Computed values

In4AlGaPAs5 in Cm
functional: DFT (PBEsol)
ΔE$_{mix}$ vs. Cm In$_4$Ga$_2$PAs$_5$ and Cm In$_4$Al$_2$PAs$_5$: 0.466 meV/atom

molybdenum cobalt silicide MoCoSi in #216, (110) surface, thickness t = 9.7 Å
functional: DFT (PBEsol)
max. atomic spin moment m$_s$: 0.001 Bohr magnetons